Computed values

| Crystal | System | Theory | Remark | Result |
|---|---|---|---|---|
| formation of Hhfac* and OH* from hfac* and H2O* on Ru(0001) | Hhfac: hexafluoroacetylacetone (enol), hfac: hexafluoroacetylacetonate | harmonic transition-state theory on optB88-vdW//rev-vdW-DF2 | the same calculation in rev-vdW-DF2 missed its lab check on barriers; a lower minimum lies just before the saddle | log10 k_fwd (s⁻¹ per site, unit coverages) at 200 °C 11.4; log10 k_fwd (s⁻¹ per site, unit coverages) at 300 °C 11.4; log10 k_fwd (s⁻¹ per site, unit coverages) at 400 °C 11.4 |
| reaction MoCp2Cl2* + SiH3* → MoCp2Cl* + SiH3Cl* on Mo(110) | - | harmonic transition-state theory on optB88-vdW//rev-vdW-DF2 | the same calculation in rev-vdW-DF2 missed its lab check on barriers; the barrier may be far too high, as the path may not begin at the reactant's lowest pose; only an estimate, as no saddle converged | log10 k_fwd (s⁻¹ per site, unit coverages) at 200 °C -5.4; log10 k_fwd (s⁻¹ per site, unit coverages) at 300 °C -2.1; log10 k_fwd (s⁻¹ per site, unit coverages) at 400 °C 0.3; log10 of the site-normalized backward rate constant in s⁻¹ at unit coverages, 300 °C -20.2 |